DFT results

Rb2Cs3Cl3F2 in I4/mmm, No. 139
functional: r2SCAN+rVV10
electrons per atom (filled shells, Cs 5p): 6.0
band centre from the valence band top (filled shells, Cs 5p): -6.00 eV
electrons per atom (filled shells, Rb 4p): 6.0
band centre from the valence band top (filled shells, Rb 4p): -8.08 eV
electrons per atom (filled shells, Cl 3p): 5.8
band centre from the valence band top (filled shells, Cl 3p): -0.32 eV

antiferrodistortive strontium titanium oxide
functional: r2SCAN
mean Bader basin volume (Sr): 15.4 Å³
mean Bader basin volume (Ti): 6.7 Å³
mean Bader basin volume (O): 12.5 Å³

TiCrBiO6 in P42nm, No. 102
functional: HSE06
calculated least direct gap: 2.00 eV
calculated band gap with spin-orbit coupling: 2.04 eV

In2Ba13 in P-1, No. 2
functional: r2SCAN
elastic constant (C44): 5.2 GPa
elastic constant (C55): 4.9 GPa
elastic constant (C66): 6.2 GPa
elastic constant (C14): 0.9 GPa
elastic constant (C15): -1.1 GPa
elastic constant (C16): -0.7 GPa

Ir2GaO6 in P321, No. 150
functional: HSE06
calculated band gap: 0.00 eV

K2PuO2F4 in C2/m
functional: HSE06
calculated least direct gap: 4.02 eV

Tb2CuB8O16 in P21/c
functional: r2SCAN shifted to the HSE06 gap
refractive index at 589 nm (along c): 1.62
refractive index at 589 nm (along a): 1.70
refractive index at 589 nm (along b): 1.70

Pt3RuLa6 in P21/c, No. 14
functional: r2SCAN
electrons per atom (filled shells, La 5d): 2.0
band centre from the Fermi level (filled shells, La 5d): -2.17 eV
electrons per atom (filled shells, La 4f): 0.2
band centre from the Fermi level (filled shells, La 4f): -2.23 eV
electrons per atom (filled shells, Ru 4d): 7.4
band centre from the Fermi level (filled shells, Ru 4d): -2.10 eV